{"compound": "Bi₅O₇F", "space_group": "C2/m", "method": "r2SCAN+rVV10", "electron mass within layers [m_e]": 1.0, "electron density of states mass [m_e]": 1.8, "effective density of conduction states at 300 K [per cm³]": 5.9e+19, "distance to the next conduction band [eV]": 0.12, "hole mass [m_e]": 3.4, "hole mass within layers [m_e]": 2.3}
{"compound": "ZnF₂", "space_group": "Cmce", "method": "r2SCAN+rVV10", "electron mass within layers [m_e]": 0.47, "electron density of states mass [m_e]": 0.50, "effective density of conduction states at 300 K [per cm³]": 8.8e+18, "distance to the next conduction band [eV]": 1.56, "hole mass [m_e]": 4.5, "hole mass within layers [m_e]": 3.3}
{"compound": "CaCrO₂I", "space_group": "C2/m", "method": "r2SCAN+U", "electron mass within layers [m_e]": 1.3, "electron density of states mass [m_e]": 4.9, "effective density of conduction states at 300 K [per cm³]": 2.7e+20, "distance to the next conduction band of its spin [eV]": 0.47, "hole mass [m_e]": 3.6, "hole mass within layers [m_e]": 2.4}
{"compound": "Hg₂PBr", "space_group": "Pmma", "method": "r2SCAN+rVV10", "electron mass within layers [m_e]": 0.14, "electron density of states mass [m_e]": 0.22, "effective density of conduction states at 300 K [per cm³]": 2.6e+18, "distance to the next conduction band [eV]": 0.50, "hole mass [m_e]": 0.46, "hole mass within layers [m_e]": 0.31}
{"compound": "SbAsSe₃", "space_group": "Pnma", "method": "r2SCAN+rVV10", "electron mass within layers [m_e]": 0.13, "electron density of states mass [m_e]": 0.37, "effective density of conduction states at 300 K [per cm³]": 5.7e+18, "distance to the next conduction band [eV]": 0.00, "hole mass [m_e]": 0.78, "hole mass within layers [m_e]": 0.78}
{"compound": "V3OF11", "space_group": "P1", "method": "r2SCAN+U+rVV10", "electron mass within layers [m_e]": 15, "electron density of states mass [m_e]": 10, "effective density of conduction states at 300 K [per cm³]": 8e+20, "distance to the next conduction band of its spin [eV]": 0.01, "distance to the conduction bottom of the other spin [eV]": 0.09, "hole mass [m_e]": 8.4}
{"compound": "CsLiO", "space_group": "Cmce", "method": "r2SCAN+rVV10", "electron mass within layers [m_e]": 0.61, "electron density of states mass [m_e]": 1.2, "effective density of conduction states at 300 K [per cm³]": 3.1e+19, "distance to the next conduction band [eV]": 0.19, "hole mass [m_e]": 4.2, "hole mass within layers [m_e]": 3.1}
{"compound": "C6H10CdN4O8S2", "space_group": "P21/c", "method": "r2SCAN+rVV10", "electron mass within layers [m_e]": 2.8, "electron density of states mass [m_e]": 3.1, "effective density of conduction states at 300 K [per cm³]": 1.3e+20, "distance to the next conduction band [eV]": 0.00, "hole mass [m_e]": 4.8, "hole mass within layers [m_e]": 3.5}
{"compound": "Mn(OH)Br", "space_group": "C2/m", "method": "r2SCAN+U+rVV10", "electron mass within layers [m_e]": 0.34, "electron density of states mass [m_e]": 0.33, "effective density of conduction states at 300 K [per cm³]": 4.7e+18, "distance to the next conduction band of its spin [eV]": 0.93, "hole mass [m_e]": 6.6, "hole mass within layers [m_e]": 6.8}
{"compound": "Tl2HgI2F2", "space_group": "C2/m", "method": "r2SCAN+rVV10", "electron mass within layers [m_e]": 1.3, "electron density of states mass [m_e]": 5.2, "effective density of conduction states at 300 K [per cm³]": 3e+20, "distance to the next conduction band [eV]": 1.72, "hole mass [m_e]": 1.2, "hole mass within layers [m_e]": 0.95}
{"compound": "LiMgGa₂Br₅", "space_group": "Cmc2₁", "method": "r2SCAN+rVV10", "electron mass within layers [m_e]": 0.50, "electron density of states mass [m_e]": 1.3, "effective density of conduction states at 300 K [per cm³]": 3.7e+19, "distance to the next conduction band [eV]": 0.55, "hole mass [m_e]": 0.98, "hole mass within layers [m_e]": 0.77}
{"compound": "SrPb5Br12", "space_group": "C2/m", "method": "r2SCAN+rVV10", "electron mass within layers [m_e]": 0.38, "electron density of states mass [m_e]": 1.1, "effective density of conduction states at 300 K [per cm³]": 2.7e+19, "distance to the next conduction band [eV]": 0.62, "hole mass [m_e]": 2.4, "hole mass within layers [m_e]": 1.8}
{"compound": "GeAsSe", "space_group": "C2/m", "method": "r2SCAN+rVV10", "electron mass within layers [m_e]": 0.36, "electron density of states mass [m_e]": 1.6, "effective density of conduction states at 300 K [per cm³]": 5e+19, "distance to the next conduction band [eV]": 0.69, "hole mass [m_e]": 0.49, "hole mass within layers [m_e]": 0.36}
{"compound": "Hg₄AsI₅", "space_group": "Cmce", "method": "r2SCAN+rVV10", "electron mass within layers [m_e]": 0.22, "electron density of states mass [m_e]": 0.20, "effective density of conduction states at 300 K [per cm³]": 2.2e+18, "distance to the next conduction band [eV]": 0.45, "hole mass [m_e]": 1.2, "hole mass within layers [m_e]": 0.96}
{"compound": "PdAsS", "space_group": "Pbcn", "method": "r2SCAN+rVV10", "electron mass within layers [m_e]": 1.4, "electron density of states mass [m_e]": 2.7, "effective density of conduction states at 300 K [per cm³]": 1.1e+20, "distance to the next conduction band [eV]": 0.00, "hole mass [m_e]": 1.5, "hole mass within layers [m_e]": 2.2}
{"compound": "CaB₂N₂H₁₀", "space_group": "C2", "method": "r2SCAN+rVV10", "electron mass within layers [m_e]": 0.60, "electron density of states mass [m_e]": 0.72, "effective density of conduction states at 300 K [per cm³]": 1.5e+19, "distance to the next conduction band [eV]": 1.10, "hole mass [m_e]": 2.1, "hole mass within layers [m_e]": 1.8}